NaLiTlCl3 (P21/m, No. 11)
functional: r²SCAN+rVV10
average volume per atom: 25 Å³/atom

Ba2ZnP2 (Cmc21)
functional: r²SCAN+rVV10
average volume per atom: 30 Å³/atom

RbK2Cu2Cl7 (I4/mmm, No. 139)
functional: r²SCAN+U+rVV10
average volume per atom: 24 Å³/atom

CoPtRuO6 (P-31c, No. 163)
functional: r²SCAN+U
average volume per atom: 11 Å³/atom

Tl2CuI2F2 (P-1)
functional: r²SCAN+rVV10
average volume per atom: 26 Å³/atom

NaTl3Th2Te6 (C2/m, No. 12)
functional: r²SCAN+rVV10
average volume per atom: 36 Å³/atom

Pd3Ge (Immm, No. 71)
functional: DFT-r2SCAN
average volume per atom: 15 Å³/atom

Fe2CoRh (P4/mmm, No. 123)
functional: DFT-r2SCAN
average volume per atom: 13 Å³/atom

EuSeO4 (Cmcm, No. 63)
functional: DFT-r2SCAN
average volume per atom: 16 Å³/atom

Mn3FeIr4 (Pmmm, No. 47)
functional: DFT-r2SCAN
average volume per atom: 14 Å³/atom

Ca2Pd2Ag (C2/c, No. 15)
functional: DFT-r2SCAN
average volume per atom: 22 Å³/atom

Cs2Tl3InI6 (C2/m, No. 12)
functional: r²SCAN+rVV10
average volume per atom: 46 Å³/atom

LaAl11 (I41/amd)
functional: DFT-r2SCAN
average volume per atom: 18 Å³/atom

CrTi(PO4)2 (P1, No. 1)
functional: r²SCAN+U
average volume per atom: 12 Å³/atom

La2AuO2 (I4/mmm, No. 139)
functional: DFT-r2SCAN
average volume per atom: 21 Å³/atom

Cs3Rb2PuO6 (C2/m, No. 12)
functional: DFT-r2SCAN
average volume per atom: 22 Å³/atom